Computed values

hexagonal Ti5Si3 (P6_3/mcm, No. 193), interstitial chromium atom (Cr_i) / optB86b-vdW on r2SCAN geometries / μ(Cr) 1.17 μB
cubic Mo3Al (Pm-3n, No. 223), chromium-on-molybdenum substitution (Cr_Mo) / optB86b-vdW on r2SCAN geometries / μ(Cr) 0 μB
cubic Nb (Im-3m, No. 229), Cr substituting for Nb at the unstable stacking fault for 1/2[1-11] slip on (110) / r²SCAN / μ(Cr) at the nearest site to the fault plane 2.69 μB / magnetic moment of the chromium atom at a site remote from the fault plane 2.74 μB